DFT results

Q: What does PET-MAD, on structures that it relaxed and DFT didn't give for the (110) surface plane of tetragonal MnCo$_3$Al$_2$ intermetallic [P4/mmm, no. 123] (remark: on (110), next to Co and Mn)?
A: The MLIP activation barrier E$_a$ for dissociation of adsorbed N$_2$ at MLIP-optimized geometries is 0.55 eV and the transition-state energy for N$_2$ dissociation (MLIP energies and geometries) is -0.529 eV.